Simulation summary

When amorphous Zr75Al15Ta10 oxide is calculated with r2SCAN+rVV10 (remark: a learned potential made the glass; this method failed its lab check; its conductivities tend to be low), the Allen-Feldman thermal conductivity at 300 K is 1.00 W/(m K) and the thermal diffusivity at 300 K is 0.403 mm²/s.
When glassy Hf0.42Si0.24Zr0.23Al0.11O1.945 is calculated with r2SCAN+rVV10 (remark: a learned potential made the glass; this method failed its lab check; its conductivities tend to be low), the Allen-Feldman thermal conductivity at 300 K is 0.765 W/(m K) and the thermal diffusivity at 300 K is 0.328 mm²/s.
When glassy Si0.83Zr0.09Al0.08O1.96 is calculated with r2SCAN+rVV10 (remark: a learned potential made the glass; the cells have voids; this method failed its lab check; its conductivities tend to be low), the Allen-Feldman thermal conductivity at 300 K is 0.793 W/(m K) and the thermal diffusivity at 300 K is 0.484 mm²/s.
When glassy Ta0.78Si0.22O2.39 is calculated with r2SCAN+rVV10 (remark: a learned potential made the glass; this method failed its lab check; its conductivities tend to be low), the Allen-Feldman thermal conductivity at 300 K is 0.640 W/(m K) and the thermal diffusivity at 300 K is 0.308 mm²/s.
When glassy Ta0.71Zr0.18Al0.06Si0.05O2.325 is calculated with r2SCAN+rVV10 (remark: a learned potential made the glass; this method failed its lab check; its conductivities tend to be low), the Allen-Feldman thermal conductivity at 300 K is 0.708 W/(m K) and the thermal diffusivity at 300 K is 0.320 mm²/s.
We ran r2SCAN+rVV10 on amorphous Sn79Al21 oxide (remark: a learned potential made the glass; this method failed its lab check; its conductivities tend to be low) and found that its Allen-Feldman thermal conductivity at 300 K is 0.817 W/(m K) and its thermal diffusivity at 300 K is 0.336 mm²/s.
When glassy Al0.76Ta0.24O1.74 is calculated with r2SCAN+rVV10 (remark: a learned potential made the glass; this method failed its lab check; its conductivities tend to be low), the Allen-Feldman thermal conductivity at 300 K is 1.04 W/(m K) and the thermal diffusivity at 300 K is 0.431 mm²/s.
When glassy Ge0.24As0.3Te0.26S0.2 is calculated with r2SCAN+rVV10 (remark: a learned potential made the glass; this method failed its lab check; its conductivities tend to be low), the Allen-Feldman thermal conductivity at 300 K is 0.152 W/(m K) and the thermal diffusivity at 300 K is 0.113 mm²/s.
When glassy aluminum hafnium scandium oxynitride (Hf/(Al+Hf+Sc) = 0.39, Sc/(Al+Hf+Sc) = 0.11, N/(N+O) = 0.47) is calculated with r2SCAN+rVV10 (remark: a learned potential made the glass; this method failed its lab check; its conductivities tend to be low), the Allen-Feldman thermal conductivity at 300 K is 0.840 W/(m K) and the thermal diffusivity at 300 K is 0.351 mm²/s.
When amorphous Si72H23N5 at 2.195 g/cm³ is calculated with r2SCAN+rVV10 (remark: a learned potential made the glass; this method failed its lab check; its conductivities tend to be low), the Allen-Feldman thermal conductivity at 300 K is 0.591 W/(m K) and the thermal diffusivity at 300 K is 0.336 mm²/s.
We ran r2SCAN+rVV10 on glassy Hf0.8Al0.2O1.9 (remark: a learned potential made the glass; this method failed its lab check; its conductivities tend to be low) and found that its Allen-Feldman thermal conductivity at 300 K is 0.852 W/(m K) and its thermal diffusivity at 300 K is 0.334 mm²/s.
We ran r2SCAN+rVV10 on glassy Hf0.55Al0.25Si0.13Ti0.07O1.875 (remark: a learned potential made the glass; this method failed its lab check; its conductivities tend to be low) and found that its Allen-Feldman thermal conductivity at 300 K is 0.809 W/(m K) and its thermal diffusivity at 300 K is 0.331 mm²/s.
When amorphous As21In17Ag5Se57 is calculated with r2SCAN+rVV10 (remark: a learned potential made the glass; this method failed its lab check; its conductivities tend to be low), the Allen-Feldman thermal conductivity at 300 K is 0.180 W/(m K) and the thermal diffusivity at 300 K is 0.125 mm²/s.
When glassy C-H (5 at.% H, balance C, ρ = 3.186 g/cm³) is calculated with r2SCAN+rVV10 (remark: a learned potential made the glass; the glass is under strong stress; this method failed its lab check; its conductivities tend to be low), the Allen-Feldman thermal conductivity at 300 K is 2.34 W/(m K) and the thermal diffusivity at 300 K is 1.18 mm²/s.
We ran r2SCAN+rVV10 on amorphous Nb58Ti27Ga15 oxide (remark: a learned potential made the glass; this method failed its lab check; its conductivities tend to be low) and found that its Allen-Feldman thermal conductivity at 300 K is 0.842 W/(m K) and its thermal diffusivity at 300 K is 0.370 mm²/s.
We ran r2SCAN+rVV10 on glassy Al0.77La0.18Si0.05O1.53 (remark: a learned potential made the glass; this method failed its lab check; its conductivities tend to be low) and found that its Allen-Feldman thermal conductivity at 300 K is 1.03 W/(m K) and its thermal diffusivity at 300 K is 0.458 mm²/s.
We ran r2SCAN+rVV10 on glassy Al0.7B0.25Zr0.05O1.525 (remark: a learned potential made the glass; this method failed its lab check; its conductivities tend to be low) and found that its Allen-Feldman thermal conductivity at 300 K is 1.19 W/(m K) and its thermal diffusivity at 300 K is 0.506 mm²/s.
We ran r2SCAN+rVV10 on glassy Al0.78La0.12Sr0.1O1.45 (remark: a learned potential made the glass; this method failed its lab check; its conductivities tend to be low) and found that its Allen-Feldman thermal conductivity at 300 K is 1.04 W/(m K) and its thermal diffusivity at 300 K is 0.458 mm²/s.
We ran r2SCAN+rVV10 on glassy Ge0.24Te0.26Se0.5 (remark: a learned potential made the glass; this method failed its lab check; its conductivities tend to be low) and found that its Allen-Feldman thermal conductivity at 300 K is 0.126 W/(m K) and its thermal diffusivity at 300 K is 0.105 mm²/s.
We ran r2SCAN+rVV10 on glassy Zr0.48Ta0.29Al0.18Si0.05O2.055 (remark: a learned potential made the glass; this method failed its lab check; its conductivities tend to be low) and found that its Allen-Feldman thermal conductivity at 300 K is 0.859 W/(m K) and its thermal diffusivity at 300 K is 0.363 mm²/s.
When glassy B0.78N0.22 (ρ = 2.094 g/cm³) is calculated with r2SCAN+rVV10 (remark: a learned potential made the glass; the alloy has partly unmixed; this method failed its lab check; its conductivities tend to be low), the Allen-Feldman thermal conductivity at 300 K is 1.38 W/(m K) and the thermal diffusivity at 300 K is 0.645 mm²/s.
We ran r2SCAN+rVV10 on glassy SiO2–PbO (43.1 mol% SiO2, 56.9 mol% PbO) (remark: a learned potential made the glass; this method failed its lab check; its conductivities tend to be low) and found that its Allen-Feldman thermal conductivity at 300 K is 0.391 W/(m K) and its thermal diffusivity at 300 K is 0.217 mm²/s.
We ran r2SCAN+rVV10 on amorphous Ge24Sn11Se38Te27 (remark: a learned potential made the glass; this method failed its lab check; its conductivities tend to be low) and found that its Allen-Feldman thermal conductivity at 300 K is 0.142 W/(m K) and its thermal diffusivity at 300 K is 0.112 mm²/s.
When amorphous Si13In10As6S71 is calculated with r2SCAN+rVV10 (remark: a learned potential made the glass; this method failed its lab check; its conductivities tend to be low), the Allen-Feldman thermal conductivity at 300 K is 0.177 W/(m K) and the thermal diffusivity at 300 K is 0.131 mm²/s.
We ran r2SCAN+rVV10 on glassy Al0.63Sr0.21K0.16O1.235 (remark: a learned potential made the glass; this method failed its lab check; its conductivities tend to be low) and found that its Allen-Feldman thermal conductivity at 300 K is 0.798 W/(m K) and its thermal diffusivity at 300 K is 0.396 mm²/s.
When glassy As0.35Te0.53S0.12 is calculated with r2SCAN+rVV10 (remark: a learned potential made the glass; this method failed its lab check; its conductivities tend to be low), the Allen-Feldman thermal conductivity at 300 K is 0.131 W/(m K) and the thermal diffusivity at 300 K is 0.106 mm²/s.
When glassy silicon magnesium oxynitride (Mg/(Si+Mg) = 0.06, N/(N+O) = 0.73) is calculated with r2SCAN+rVV10 (remark: a learned potential made the glass; this method failed its lab check; its conductivities tend to be low), the Allen-Feldman thermal conductivity at 300 K is 1.24 W/(m K) and the thermal diffusivity at 300 K is 0.615 mm²/s.
We ran r2SCAN+rVV10 on amorphous Al62Y31La7 oxide (remark: a learned potential made the glass; this method failed its lab check; its conductivities tend to be low) and found that its Allen-Feldman thermal conductivity at 300 K is 0.979 W/(m K) and its thermal diffusivity at 300 K is 0.420 mm²/s.
When glassy Si–N (54 at.% Si and 46 at.% N, ρ = 2.782 g/cm³) is calculated with r2SCAN+rVV10 (remark: a learned potential made the glass; this method failed its lab check; its conductivities tend to be low), the Allen-Feldman thermal conductivity at 300 K is 1.15 W/(m K) and the thermal diffusivity at 300 K is 0.585 mm²/s.
We ran r2SCAN+rVV10 on amorphous C80B15Si5 at 2.995 g/cm³ (remark: a learned potential made the glass; this method failed its lab check; its conductivities tend to be low) and found that its Allen-Feldman thermal conductivity at 300 K is 1.87 W/(m K) and its thermal diffusivity at 300 K is 0.848 mm²/s.
When glassy silicon calcium oxynitride (Ca/(Si+Ca) = 0.14, N/(N+O) = 0.25) is calculated with r2SCAN+rVV10 (remark: a learned potential made the glass; this method failed its lab check; its conductivities tend to be low), the Allen-Feldman thermal conductivity at 300 K is 0.910 W/(m K) and the thermal diffusivity at 300 K is 0.498 mm²/s.
We ran r2SCAN+rVV10 on glassy hafnium aluminum oxynitride (Al/(Hf+Al) = 0.27, N/(N+O) = 0.4) (remark: a learned potential made the glass; this method failed its lab check; its conductivities tend to be low) and found that its Allen-Feldman thermal conductivity at 300 K is 0.774 W/(m K) and its thermal diffusivity at 300 K is 0.316 mm²/s.